| Formula | Space group | System | Theory | Remark | Result |
|---|---|---|---|---|---|
| amorphous In-Ga-Zn oxide (In:Ga:Zn = 2:2:1) | - | O atom (bonded to 2 In and 1 Zn at 1.89 to 2.12 Å), defect-free, quenched sample 3 | HSE06 on r2SCAN geometries | such values missed their lab check; a learned potential made the glass | electric quadrupole coupling constant C_Q of the O-17 nucleus 5.20 MHz |
| amorphous TiO2 film surface with an areal OH density of 4.1/nm² | - | reaction BuPO3H2* → BuPO3H2 at a full inhibitor layer of butylphosphonic acid (bound by BuPO3H2 + OH* → PC4H10O3* + H2O; 3.4 per nm²), 1.46 nm² supercell | transition-state theory on optB88-vdW//r2SCAN+rVV10 | r2SCAN+rVV10 missed its lab check on layers' densities and losses; one patch of a glass that a learned potential made; with estimated vibrations | −kB d ln k_des/d(1/T) of the gaseous product at 250 °C 1.64 eV; log10[k_des(product) (s⁻¹)] at 250 °C 3.9 |
| aqueous cleavage of the Si-N bond of Si(NHSiH3)2F-NHSiH3 (a cluster model of silicon nitride) by HO2⁻ (keeping its O-O bond) | - | associative pathway, 3 additional explicit waters, etchant concentration 1 mol/L | PBE0-D3(BJ)/SMD//B3LYP-D4 | this method missed its lab check | relative Gibbs energy of the pre-reactive complex (25 °C, separated reactants as zero) 16.9 kJ/mol; activation free energy from the separated reactants to the first transition state (Si–O bond formation) at 25 °C 35.2 kJ/mol; ΔG for forming the first intermediate, an adduct, from the separate reactants at 25 °C -7.0 kJ/mol; ΔG of the second intermediate vs. separated reactants (adduct, 25 °C) 27.6 kJ/mol; ΔG(separated reactants → Si-N cleavage TS3) at 25 °C 29.9 kJ/mol; ΔG of the product complex vs. separated reactants (25 °C) -25.9 kJ/mol |
| amorphous gallium-zinc oxide (1:1 Ga:Zn) | - | O atom (bonded to 1 Ga and 3 Zn; 3.47 Å from the defect) at an O vacancy (charge +2; the missing O was bonded to 2 Ga and 2 Zn; nearest metals Ga at 2.5 Å, Zn at 2.6 Å, Zn at 3.0 Å, Ga at 3.1 Å and Zn at 3.1 Å) | HSE06 on r2SCAN geometries | such values missed their lab check; a learned potential made the glass | electric quadrupole coupling constant C_Q of the O-17 nucleus 2.12 MHz |
| SiBrN(CH3)2 adsorbed on Mo/Si-terminated tetragonal MoSi2(110) | - | - | rev-vdW-DF2 | - | sum of net atomic Bader charges over the adsorbate -0.33 e; ΔΦ_ads at an area of 1.25 nm² per adsorbate -0.16 eV; highest adsorbate normal-mode frequency (harmonic approximation) 2994 cm⁻¹ |
| hydroxylated m-ZrO2(-111) (4.5 bridging OH nm⁻²) after exchange of 1.5 OH nm⁻² for Br | - | 1.33 nm² surface cell | HSE06//r2SCAN+rVV10 | - | HOMO level of the slab's upper half relative to vacuum -7.40 eV; lowest unoccupied state in the upper half of the slab, referenced to the vacuum level -2.47 eV |
| Al1 As1 | - | Te substituting for As | DD-RSH-CAM + a hydrogenic model with r2SCAN's band mass | this method missed its lab check | (+/0) donor level above the valence band 2.19 eV; (+/0) donor level below the conduction band 0.04 eV |
| dried non-crystalline SiO2 with strained, surface-exposed Si and free OH at an areal density of 1.4 nm⁻² | - | surface Si atom (bonded to 3 O, and to Cl of the adsorbate; 1.5 Å below the adsorbate-free surface's top heavy atom) beside reacted BCl3 (split into BCl2 (on O) and Cl (on Si)), θ = 0.69 nm⁻² | HSE06 ΔSCF on r2SCAN+rVV10 geometries | its lab check passed, but had no case like this; one small patch, and a learned potential made the glass; the surface is metastable, as it has a lower form; other products may be lower | BE(Si 2p3/2) relative to E_vac of the surface prior to adsorption (single-line experimental calibration) 109.22 eV; Si 2p3/2 chemical shift referenced to the substrate's own Si 2p3/2 line 0.37 eV |
| isolated neutral Cl–Sb diatomic system | - | in the lowest electronic state located | scalar-relativistic r2SCAN | - | highest occupied molecular orbital energy at a separation of 1.2 Å -3.88 eV; highest occupied molecular orbital energy at a separation of 1.3 Å -3.93 eV; highest occupied molecular orbital energy at a separation of 1.4 Å -4.02 eV; highest occupied molecular orbital energy at a separation of 1.5 Å -4.14 eV; highest occupied molecular orbital energy at a separation of 1.6 Å -4.30 eV; highest occupied molecular orbital energy at a separation of 1.8 Å -4.66 eV |
| a-InGaZnO (In:Ga:Zn = 5:1:6) | - | H atom (neighbours Zn at 1.86 Å (which has 4 O), In at 1.98 Å (4 O), In at 2.23 Å (6 O); nearest O at 2.44 and 2.57 Å) at interstitial H (charge -1; as H on metal; nearest metals Zn at 1.9 Å, In at 2.0 Å, In at 2.2 Å, Zn at 3.2 Å and Ga at 3.3 Å) | LAK on r2SCAN geometries | such values missed their lab check, which had only other elements; a learned potential made the glass; usually not the lowest form at this charge | ²H NMR quadrupolar coupling parameter C_Q 0.040 MHz; EFG asymmetry parameter η 0.71 |
| Si2 Ti1 | Fddd | unsupported nanowire of diameter 0.81 nm with its axis along [010], made, axes chosen so that a < b < c, 30-atom Ti10Si20 repeat unit | RPBE on rescaled r2SCAN geometries | partly reconstructed from the ideal cut; functionals differ widely on its moments | N(EF) 0.447 states/(eV atom) |
| pristine Mo(110) | - | C atom (in C2H6N; bonded to 3 H and N; one of 2 alike) of reacted Mo(NtBu)2(NMe2)2 (split into C10H24MoN3 (on Mo) and C2H6N (on Mo)), θ = 0.65 nm⁻² | r2SCAN+rVV10 | other products may be lower | interatomic distance between bonded C and H atoms 1.10 angstrom; interatomic distance between bonded C and N atoms 1.47 angstrom; vertical offset Δz from the highest non-H atom of the pre-adsorption surface 2.8 angstrom |
| amorphous In-Ga-Zn oxide (In:Ga:Zn = 10:1:1) | - | O atom (bonded to 4 In; 3.55 Å from the defect) at an O vacancy holding one H (charge -1; as H on metal; the missing O was bonded to 3 In; nearest metals Ga at 1.6 Å, In at 2.1 Å, In at 2.1 Å, In at 2.2 Å and In at 3.9 Å) | r2SCAN meta-GGA | such values missed their lab check; a learned potential made the glass; it may ionize in a larger cell; metals trap two of the electrons, and in HSE06 such forms are almost never as stable as charge +1 | electric quadrupole coupling constant C_Q of the O-17 nucleus 2.51 MHz; EFG asymmetry parameter η 0.23 |
| reaction Ni(Cp)* + H* → Ni* + CpH* on Ni(111) | - | - | RPBE//rev-vdW-DF2 | this method puts whole depositions too far uphill | reaction energy E_rxn, non-interacting separate adsorbates 1.31 eV |
| bare Ru(0001) surface | - | reaction HfCp(NMe2)3 → Hf(C5H5)(NMe2)2* + NMe2* (HfCp(NMe2)3 = (cyclopentadienyl)tris(dimethylamido)hafnium) at a full inhibitor layer of acetic acid (bound by AcOH → C2H3O2* + ½ H2; 7.6 per nm²), less one molecule per cell,, 1.57 nm² supercell, gas pressure 10 Pa | transition-state theory on r2SCAN+rVV10 | not checked against measurements; from a constrained structure, not a true saddle; the final products' energy is unknown; with estimated vibrations | log10 of the site-normalised net rate (s⁻¹) at 150 °C, parallel reactions not considered -51.3; log10 of the site-normalised net rate (s⁻¹) at 250 °C, parallel reactions not considered -42.9; log10 of the site-normalised net rate (s⁻¹) at 350 °C, parallel reactions not considered -37.1 |
| bare W(110) surface | - | reaction [CHO2]* + HfCp(NMe2)3 → NMe2* + [CHO2]Hf(C5H5)(NMe2)2* (HfCp(NMe2)3 = (cyclopentadienyl)tris(dimethylamido)hafnium) at a full inhibitor layer of HCOOH (bound by HCOOH → CHO2* + ½ H2; 7.4 per nm²), 1.48 nm² supercell, gas pressure 10 Pa | transition-state theory on r2SCAN+rVV10 | not checked against measurements; from a constrained structure, not a true saddle; the final products' energy is unknown; with estimated vibrations | log10 of the site-normalised net rate (s⁻¹) at 150 °C, parallel reactions not considered -58.7; log10 of the site-normalised net rate (s⁻¹) at 250 °C, parallel reactions not considered -48.8; log10 of the site-normalised net rate (s⁻¹) at 350 °C, parallel reactions not considered -42.1 |
| InGaZnO4 (amorphous, quench rate = 270 K/ps) | - | Zn atom (neighbours O at 1.89, 1.90, 2.02 and 2.10 Å; nearest metal Ga at 2.73 Å; 2.56 Å from the defect) at interstitial H (charge +1; as a hydroxyl; nearest metals Ga at 2.4 Å, Zn at 2.4 Å, Zn at 2.6 Å, Zn at 2.9 Å and Zn at 3.2 Å) | HSE06 on r2SCAN geometries | such values missed their lab check; a learned potential made the glass | ⁶⁷Zn NMR quadrupolar coupling parameter C_Q -26.5 MHz; EFG asymmetry parameter η 0.76 |
| gaseous PtH | - | name: platinum monohydride | PBE0-D3(BJ)//ωB97X-D3(BJ) | not checked against measurements | ionization energy without geometry relaxation 9.36 eV |
| Al–Ti co-doped polar o-phase ZrO2 (Pca2_1) with Al on 12.5% and Ti on 6.25% of cation sites, compensated by vacancies on 3.12% of O sites | - | unstressed, disorder represented by a single Zr26Al4Ti2O62 quasirandom cell | r2SCAN+rVV10 | - | mean static k value at fixed strain 24.8; ε11^S (static, a = long axis) 20.4; static dielectric tensor component ε22 at constant strain 26.2; low-frequency dielectric constant along [001], the polar axis, at constant strain 27.7 |
| amorphous In-Ga oxide (In:Ga = 1:5) | - | O atom (bonded to 3 Ga; 3.98 Å from the defect) at interstitial H (charge -1; as H on metal; nearest metals Ga at 1.5 Å, Ga at 2.5 Å, In at 2.5 Å, Ga at 3.0 Å and Ga at 3.2 Å) | r2SCAN meta-GGA | not checked against measurements; a learned potential made the glass; usually not the lowest form at this charge; includes a lasting rearrangement of the glass; without the cell's charged background, about 0.2 eV higher per unit of positive charge; with the core hole its sign may differ | O 1s binding energy shift in the initial-state approximation, relative to the O mean in the pristine film 1.18 eV; O 1s binding energy shift without final-state effects, relative to the same atom in the absence of the defect 0.05 eV |
| dimerized Si0.5Ge0.5(100)-(2×1) with all dimer atoms singly capped by chlorine | - | etch step (*Ge)SiCl3 + *Ge-Cl → *Ge-*Ge + SiCl4(g), where the two that stay were already bonded before the step (SiCl4 leaving, with a neighbour's Cl; once the site has reacted with 2 HCl), Si site with initial Si-Cl bond lengths of 2.03, 2.03 and 2.04 Å and Si-Ge of 2.43 Å, cleavage of the 2.43 Å bond, 1.22 nm² surface cell | rev-vdW-DF2//r2SCAN+rVV10 | r2SCAN+rVV10 missed its lab check on desorption; includes the strain of a crowded layer; may include the relief of strain in an etched pit; one random arrangement of the alloy | ΔEr (final state: separated products) 0.63 eV |
| the gas-phase protolysis MoOCl4 + CH3OH → MoO(CH3O)Cl3 + HCl | - | - | PW6B95-D3(BJ)//ωB97X-D3(BJ) | the same calculation in ωB97M-V missed its lab check on transition metals' reaction enthalpies | ΔH_rxn at 298 K -33.6 kJ/mol |
| Al(CH3CH(CH2)CH3)(acac) adsorbed on Al/Ir-terminated IrAl(110) | - | acac: acetylacetonate | rev-vdW-DF2 | - | longest intra-adsorbate Al-O bond length 1.88 angstrom; longest intra-adsorbate C-O bond length 1.46 angstrom |
| Li2Si | R-3m | r2SCAN structure | PBEsol + Boltzmann transport with a constant mean free path | the same calculation in r2SCAN missed its lab check; so anisotropic that a polycrystal's value can lie far from the mean | Hall carrier concentration nH at 295 K (from the magnitude of the mean RH) 1.86 ×10²² cm⁻³; Hall-effect mobility at 295 K per nm of carrier mean free path 1.46 cm² V⁻¹ s⁻¹ |
| aqueous cleavage of the Hf-O bond of Hf(OH)3-OTi(OH)3 (a cluster model of doped or mixed HfO2) by HF with H3O⁺ | - | 3 more waters included explicitly, 1 mol dm⁻³ etchant with its components already associated, metal first takes up the new ligand | ωB97M-V/C-PCM//B3LYP-D4 | this method missed its lab check; the change with temperature is unreliable; rough, as its top isn't a saddle; the metal has fewer neighbors than in many solids, so may react far more easily than its film; the metal may hold too few waters; ωB97M-V's barriers on metals are below measured ones; forms with a further bridge, which can be much lower, were left out | log10(k_Eyring/s⁻¹) per bond at 80 °C with 1 mol/L pre-associated etchant -0.7 |
| amorphous Ga2O3 | - | Ga atom (bonded to 4 O; 3.84 Å from the defect) at interstitial H (charge +1; as a hydroxyl; nearest metals Ga at 2.3 Å, Ga at 2.6 Å, Ga at 2.7 Å, Ga at 2.8 Å and Ga at 2.9 Å) | LAK on r2SCAN geometries | such values missed their lab check; a learned potential made the glass; includes a lasting rearrangement of the glass | ⁷¹Ga NMR quadrupolar coupling parameter C_Q -21.2 MHz |
| an adlayer of TaCp on N-terminated ε-TaN(10-11) | - | 1.12 nm² cell | RPBE//rev-vdW-DF2 | not checked against measurements; a forced packing, past saturation | average formation energy per adsorbate at a coverage of 5.4 nm⁻², relative to bulk Ta and gas-phase CH4 and H2 7.17 eV |
| β-Si3N4 | - | Ir in an interstitial position, overall spin moment 0 μB when the defect charge is -1, 1 μB when it is -2 | HSE06 hybrid DFT | one charge is never the lowest (negative U); from an extrapolated curve; such values missed their lab check | lattice relaxation energy in charge state -2, starting from the relaxed structure of charge state -1 1.64 eV; Huang–Rhys factor S for relaxation in charge state -2 from the geometry of charge state -1 76 |
| surface step NH3* + O* → NH2* + OH* on the Co/Si-terminated (110) face of CoSi2 | - | - | r2SCAN+rVV10//rev-vdW-DF2 | not checked against measurements | reaction energy E_rxn, non-interacting separate adsorbates 0.21 eV |
| bare Pt(111) | - | MoO2Cl2 adsorbed on a full inhibitor layer of (dimethylamino)trimethylsilane (bound by SiMe3(NMe2) → SiC5H14N* + ½ H2; 1.8 per nm²), less one molecule per cell,, 1.67 nm² cell | transition-state theory on optB88-vdW//r2SCAN+rVV10 | not checked against measurements; with estimated vibrations | Arrhenius activation energy of molecular desorption at 400 °C 1.10 eV; decadic logarithm of the molecular desorption rate constant in s⁻¹ at 250 °C 6.7; decadic logarithm of the molecular desorption rate constant in s⁻¹ at 400 °C 9.1; decadic logarithm of the molecular desorption rate constant in s⁻¹ at 550 °C 10.6 |
| As1 Ga1 | - | Pt substituting for Ga, overall spin moment 1 μB when the defect charge is 0, 0 μB when it is -1 | HISS | the spin is unsure; a lower electronic state was found; such values missed their lab check | lattice relaxation energy in charge state 0, starting from the relaxed structure of charge state -1 0.21 eV; Huang–Rhys factor S for relaxation in charge state 0 from the geometry of charge state -1 19; 1D effective phonon energy ħΩ, charge 0, 0/-1 CCD 11 meV; lattice relaxation energy in charge state -1, starting from the relaxed structure of charge state 0 0.17 eV; Huang–Rhys factor S for relaxation in charge state -1 from the geometry of charge state 0 16; 1D effective phonon energy ħΩ, charge -1, 0/-1 CCD 10 meV |
| CNH2* → NH2* + C* on Co(0001) | - | - | r2SCAN+rVV10//rev-vdW-DF2 | not checked against measurements | reaction energy E_rxn, non-interacting separate adsorbates 0.51 eV |